According to DFT (PBEsol), BaIrBr₆ in R3̄m has a second-order elastic constant C33 of 68.11 GPa, a second-order elastic constant C44 of 19.87 GPa, a Poisson's ratio (Voigt–Reuss–Hill average) of 0.329, an aggregate compressional wave velocity VP of 2.554 km s⁻¹, a polycrystalline transverse sound velocity of 1.289 km s⁻¹ and a Debye temperature ΘD from the average sound velocity of 140.3 K.
At the DFT-LDA level, PbGaAlTe4 in P4/nbm shows a second-order elastic constant C33 of 80.51 GPa, a second-order elastic constant C44 of 21.15 GPa, a Poisson's ratio (Voigt–Reuss–Hill average) of 0.279, an aggregate compressional wave velocity VP of 3.035 km s⁻¹, a polycrystalline transverse sound velocity of 1.680 km s⁻¹ and a Debye temperature ΘD from the average sound velocity of 178.6 K.
At the DFT (PBEsol) level, Nb₄Cr in R3̄m shows a second-order elastic constant C33 of 213.7 GPa, a second-order elastic constant C44 of 57.40 GPa, a Poisson's ratio (Voigt–Reuss–Hill average) of 0.435, an aggregate compressional wave velocity VP of 5.136 km s⁻¹, a polycrystalline transverse sound velocity of 1.743 km s⁻¹ and a Debye temperature ΘD from the average sound velocity of 233.1 K.
According to hybrid DFT (HSE06), Ti₃Cr₂ in R3̄m has a second-order elastic constant C33 of 328.2 GPa, a second-order elastic constant C44 of 78.65 GPa, a Poisson's ratio (Voigt–Reuss–Hill average) of 0.294, an aggregate compressional wave velocity VP of 6.975 km s⁻¹, a polycrystalline transverse sound velocity of 3.770 km s⁻¹ and a Debye temperature ΘD from the average sound velocity of 514.6 K.
At the DFT (PBEsol) level, Hf₃ZrB₂S₂ in P3m1 shows a second-order elastic constant C33 of 311.9 GPa, a second-order elastic constant C44 of 136.4 GPa, a Poisson's ratio (Voigt–Reuss–Hill average) of 0.209, an aggregate compressional wave velocity VP of 5.728 km s⁻¹, a polycrystalline transverse sound velocity of 3.474 km s⁻¹ and a Debye temperature ΘD from the average sound velocity of 457.8 K.
At the DFT (PBEsol) level, TiRhAl5 in P4/mmm shows a second-order elastic constant C33 of 221.0 GPa, a second-order elastic constant C44 of 72.11 GPa, a Poisson's ratio (Voigt–Reuss–Hill average) of 0.262, an aggregate compressional wave velocity VP of 7.071 km s⁻¹, a polycrystalline transverse sound velocity of 4.016 km s⁻¹ and a Debye temperature ΘD from the average sound velocity of 529.0 K.
At the DFT (PBEsol) level, LiInS2 in R-3m shows a second-order elastic constant C33 of 80.20 GPa, a second-order elastic constant C44 of 28.65 GPa, a Poisson's ratio (Voigt–Reuss–Hill average) of 0.227, an aggregate compressional wave velocity VP of 4.912 km s⁻¹, a polycrystalline transverse sound velocity of 2.920 km s⁻¹ and a Debye temperature ΘD from the average sound velocity of 365.3 K.
According to rVV10, NbTi₂Se₆ in R3̄ has a second-order elastic constant C33 of 49.36 GPa, a second-order elastic constant C44 of 13.96 GPa and a Poisson's ratio (Voigt–Reuss–Hill average) of 0.242.
At the DFT (r2SCAN) level, Ti₂RhPtAl₂ in P6̄m2 shows a second-order elastic constant C33 of 236.6 GPa, a second-order elastic constant C44 of 16.96 GPa, a Poisson's ratio (Voigt–Reuss–Hill average) of 0.385, an aggregate compressional wave velocity VP of 5.237 km s⁻¹, a polycrystalline transverse sound velocity of 2.265 km s⁻¹ and a Debye temperature ΘD from the average sound velocity of 309.5 K.